Compound; Case; Functional; Remark; Result
pristine Ru(0001); "reaction Ta(NMe2)5 → Ta(NMe2)4* + NMe2* (Ta(NMe2)5 = pentakis(dimethylamido)tantalum) at a full inhibitor layer of acetic acid (bound by AcOH → C2H3O2* + ½ H2; 7.6 per nm²), less one molecule per cell,, 1.57 nm² supercell, gas pressure 10 Pa"; transition-state theory on r²SCAN+rVV10; "not checked against measurements; a surface atom is drawn up, over an unknown barrier; from a constrained structure, not a true saddle; the final products' energy is unknown; with estimated vibrations"; "log10 of the net rate per site in s⁻¹ at 150 °C, for this reaction in the absence of competing ones -80.8; log10 of the net rate per site in s⁻¹ at 250 °C, for this reaction in the absence of competing ones -66.7; log10 of the net rate per site in s⁻¹ at 350 °C, for this reaction in the absence of competing ones -57.0"
pristine Co(0001); "reaction [C2H3O2]* + Ru(EtCp)2 → EtCp* + [C2H3O2]Ru(EtCp)* (Ru(EtCp)2 = bis(ethylcyclopentadienyl)ruthenium) at a full inhibitor layer of acetic acid (bound by AcOH → C2H3O2* + ½ H2; 6.8 per nm²), 1.47 nm² supercell, gas pressure 10 Pa"; transition-state theory on r²SCAN+rVV10; "not checked against measurements; a surface atom is drawn up, over an unknown barrier; from a constrained structure, not a true saddle; the final products' energy is unknown; with estimated vibrations"; "log10 of the net rate per site in s⁻¹ at 150 °C, for this reaction in the absence of competing ones -69.5; log10 of the net rate per site in s⁻¹ at 250 °C, for this reaction in the absence of competing ones -56.5; log10 of the net rate per site in s⁻¹ at 350 °C, for this reaction in the absence of competing ones -47.6"
bare W(110); "reaction Hf(NEtMe)4 → C12H31HfN4* + H* (by C-H scission; Hf(NEtMe)4 = tetrakis(ethylmethylamido)hafnium) at a full inhibitor layer of acetylacetone (enol) (bound by Hacac → C5H7O2* + ½ H2; 2.7 per nm²), 1.48 nm² cell, gas at 10 Pa"; transition-state theory on r²SCAN+rVV10; "not checked against measurements; a product has no bond to the surface, and might desorb; assumes that the H is carried off; with estimated vibrations"; "log10 of the net rate per site in s⁻¹ at 150 °C, for this reaction in the absence of competing ones -19.6; log10 of the net rate per site in s⁻¹ at 250 °C, for this reaction in the absence of competing ones -17.3; log10 of the net rate per site in s⁻¹ at 350 °C, for this reaction in the absence of competing ones -15.7"
amorphous HfO₂ (6.7 OH per nm²) with Ru(EtCp)2 chemisorbed at a surface O-H site as O-Ru(EtCp)* after loss of one ethylcyclopentadiene molecule; reaction Ru(EtCp)* + H2 → RuH(EtCp)* + H* (with that H on an atom that held the fragment), 1.19 nm² supercell, gas pressure 10 Pa; transition-state theory on optB88-vdW//r²SCAN+rVV10; "not checked against measurements; one patch of a glass that a learned potential made; the adsorbed molecule has a nearly broken bond; the product can fall back, so it assumes a further step that takes 1 s; the reference surface relaxed to a lower form; with estimated vibrations"; "log10 of the net rate per site in s⁻¹ at 150 °C, for this reaction in the absence of competing ones -19.4; log10 of the net rate per site in s⁻¹ at 250 °C, for this reaction in the absence of competing ones -17.7; log10 of the net rate per site in s⁻¹ at 350 °C, for this reaction in the absence of competing ones -16.6; log10 of the net rate per site in s⁻¹ at 450 °C, for this reaction in the absence of competing ones -15.7"
pristine Cu(111); "reaction Ru(tmm)(CO)3 → Ru(tmm)(CO)2* + CO* (Ru(tmm)(CO)3 = tricarbonyl(trimethylenemethane)ruthenium) at a full inhibitor layer of hexafluoroacetylacetone (enol) (bound by Hhfac → C5HO2F6* + ½ H2; 2.7 per nm²), less one molecule per cell,, 1.48 nm² supercell, gas pressure 10 Pa"; transition-state theory on r²SCAN+rVV10; "not checked against measurements; the inhibitors move aside, over an unknown barrier; the product can fall back, so it assumes a further step that takes 1 s; with estimated vibrations"; "log10 of the net rate per site in s⁻¹ at 150 °C, for this reaction in the absence of competing ones 2.3; log10 of the net rate per site in s⁻¹ at 250 °C, for this reaction in the absence of competing ones 1.1; log10 of the net rate per site in s⁻¹ at 350 °C, for this reaction in the absence of competing ones -1.1"
amorphous Al2O3 with 7.2 OH per nm²; "reaction O-H* + MoCl5 → O-MoCl4* + HCl at a full inhibitor layer of CF3C2H4SH (bound by CF3C2H4SH + OH* → C3H4SF3* + H2O; 2.7 per nm²), 1.11 nm² cell, gas at 10 Pa"; transition-state theory on rev-vdW-DF2//r²SCAN+rVV10; "not checked against measurements; an unconfirmed saddle; one patch of a glass that a learned potential made; other bonds change too; the slab has a lower form; with estimated vibrations"; "log10 of the net rate per site in s⁻¹ at 250 °C, for this reaction in the absence of competing ones -5.6; log10 of the net rate per site in s⁻¹ at 400 °C, for this reaction in the absence of competing ones -4.7; log10 of the net rate per site in s⁻¹ at 550 °C, for this reaction in the absence of competing ones -4.3"
pristine (100) surface of TiN; "reaction [C2H5O]* + MoO2Cl2 → Cl* + [C2H5O]MoO2Cl at a full inhibitor layer of ethanol (bound by EtOH → C2H5O* + ½ H2; 6.7 per nm²), less one molecule per cell,, 1.78 nm² supercell, gas pressure 10 Pa"; transition-state theory on rev-vdW-DF2//r²SCAN+rVV10; "not checked against measurements; its electronic state is in doubt; no saddle was found; the adsorbed product is only the whole precursor, with a bridging ligand; the products lie above the transition state; with estimated vibrations"; "log10 of the net rate per site in s⁻¹ at 250 °C, for this reaction in the absence of competing ones -12.8; log10 of the net rate per site in s⁻¹ at 400 °C, for this reaction in the absence of competing ones -5.4; log10 of the net rate per site in s⁻¹ at 550 °C, for this reaction in the absence of competing ones -0.7"
amorphous SiO2 with 4.1 OH per nm²; "reaction Ru(tmm)(CO)3 → Ru(tmm)(CO)2* + CO (Ru(tmm)(CO)3 = tricarbonyl(trimethylenemethane)ruthenium) at a full inhibitor layer of methanesulfonic acid (bound by MeSO3H + OH* → CH3SO3* + H2O; 3.4 per nm²), less one molecule per cell,, 1.45 nm² cell, gas at 10 Pa"; transition-state theory on ωB97M-V//r²SCAN+rVV10; "not checked against measurements; a product has no bond to the surface, and might desorb; one patch of a glass that a learned potential made; the slab has a lower form; with estimated vibrations"; "log10 of the net rate per site in s⁻¹ at 150 °C, for this reaction in the absence of competing ones -12.2; log10 of the net rate per site in s⁻¹ at 250 °C, for this reaction in the absence of competing ones -10.2; log10 of the net rate per site in s⁻¹ at 350 °C, for this reaction in the absence of competing ones -8.9"